First-principles data

Q: What does PBEsol on HSE06 geometries give for a Mg atom occupying a Si lattice site (Mg_Si) in 4H-SiC (4H polytype, charge +1, spin 3/2, on the quasi-cubic site of Si, about C3v symmetry, nucleus: C with 4 Si at 1.90 to 1.92 Å, 3.15 Å from the atom with the most spin)?
A: The isotropic ¹³C hyperfine coupling a is 2.19 MHz, the axial ¹³C hyperfine coupling b (A∥ = a + 2b) is -1.11 MHz and the net spin on the atom (in its Voronoi cell) is 0.066 electrons.

Q: What does DD-PBE0 on HSE06 geometries give for a C atom occupying an Al lattice site (C_Al) in wurtzite AlN (space group P6_3mc) (charge +2, spin 1/2, about Cs symmetry, nucleus: C with 3 N at 1.41 Å, part of the defect, 2.76 Å from the atom with the most spin)?
A: The isotropic ¹³C hyperfine coupling a is 2.36 MHz, the axial ¹³C hyperfine coupling b (A∥ = a + 2b) is 0.51 MHz and the net spin on the atom (in its Voronoi cell) is 0.004 electrons.

Task: estimate the PBEsol on HSE06 geometries result for a C atom occupying an O lattice site (C_O) in α-quartz SiO2 (space group P3_221) (charge 0, spin 1, about C1 symmetry, nucleus: C with 2 Si at 1.79 Å, part of the defect and with the most spin).
Answer: isotropic ¹³C hyperfine coupling a 90.2 MHz, axial ¹³C hyperfine coupling b (A∥ = a + 2b) -35.2 MHz and net spin on the atom (in its Voronoi cell) 1.637 electrons

Task: estimate the hybrid DFT (HSE06) result for a F substitutional (F_C) in cubic diamond (C) (charge -2, spin 1/2, about Cs symmetry, nucleus: C with 4 C at 1.53 to 1.55 Å, 3.7 Å from the atom with the most spin).
Answer: isotropic ¹³C hyperfine coupling a 11.9 MHz, axial ¹³C hyperfine coupling b (A∥ = a + 2b) 0.79 MHz, net spin on the atom (in its Voronoi cell) 0.005 electrons, net s spin on the atom (in its PAW sphere) 0.002 electrons and net p spin on the atom (in its PAW sphere) 0.003 electrons

Task: estimate the r²SCAN on HSE06 geometries result for the Sn–C complex (Sn_Si–C_i) in c-Si (charge +1, spin 1/2, about Cs symmetry, nucleus: C with 3 Si at 1.78 to 1.83 Å, part of the defect and with the most spin) (remark: sensitive to the k-mesh; rough, as it's sensitive to the k-mesh; in a test radical the isotropic part was over 25% off the all-electron value).
Answer: isotropic ¹³C hyperfine coupling a 94.7 MHz and axial ¹³C hyperfine coupling b (A∥ = a + 2b) 47.9 MHz